Ti2SeS (No. 74)
functional: AM05
density of states within about 0.2 eV of the Fermi level: 0.723 states/eV per atom

Hg2Mg2S3Se (No. 25)
functional: HSE06 hybrid DFT
density: 5.170 g/cm³
mean distance to the nearest neighbour: 2.500 Å
lattice constant a: 4.165 Å
lattice constant b: 4.171 Å
lattice constant c: 11.55 Å
mean distance from the Hg site to its 4 nearest neighbours: 2.587 Å

TiNbAlC (No. 187)
functional: PBEsol+DMFT
largest lasting moment of a d shell in the paramagnet: 0.050 μB
largest instantaneous moment of a d shell: 1.695 μB
mass enhancement of the quasiparticles: 1.094

Pt2Cu5Ni (No. 139), ε_biax = +2% in the (100) plane
functional: EAM (force field)
energy relative to the unstrained cell: 7.713 meV/atom
mean in-plane stress, positive in tension: 5.047 GPa